{"compound": "AlMoB4", "space_group": "P6/mmm, #191", "method": "r²SCAN", "shear modulus [GPa]": 145, "Young's modulus [GPa]": 363}
{"compound": "ScInB2O6", "space_group": "R-3, #148", "method": "r²SCAN", "computed least direct gap [eV]": 5.14}
{"compound": "ThO2 (11-20)", "space_group": "P63/mmc, #194", "method": "r2SCAN+rVV10", "remark": "perhaps lowered by a distortion", "surface energy [J/m2]": 1.42}
{"compound": "MgYLa2SiN5 (100)", "space_group": "P-1, #2", "method": "r2SCAN+rVV10", "remark": "about 0.6 eV more on a face of like energy", "semilocal ionisation energy [eV]": 2.83, "semilocal electron affinity [eV]": 2.27}
{"compound": "Cd3SiO5", "space_group": "R3m", "system": "(0001) surface", "method": "r²SCAN", "remark": "may be polar", "surface energy [J/m2]": 0.89}
{"compound": "AlMg2CuSe4 (110)", "space_group": "Pmn21, #31", "system": "atoms: as cut, against: water", "method": "band alignment (HSE06, as a correction to r2SCAN+rVV10)", "margin for making hydrogen at pH 7 by HSE06 [eV]": 1.47, "margin for making oxygen at pH 7 by HSE06 [eV]": 0.14, "limiting margin for splitting neutral water by HSE06 [eV]": 0.14}
{"compound": "ThBeSiO5", "space_group": "P21/c, #14", "system": "ion: Cu, by: interstitial, directions: 1", "method": "a search for hops corrected in HSE06 (with a learned potential, which alone relaxed some or all structures)", "migration barrier for interstitial Cu along the easiest path, by HSE06 [eV]": 3.32}
{"compound": "ordered Ba0.5Sr0.5PtO3", "space_group": "P21/c, #14", "method": "r²SCAN", "density [g/cm³]": 8.01, "energy above competing phases [meV/atom]": 10, "cohesive energy [eV/atom]": 4.94}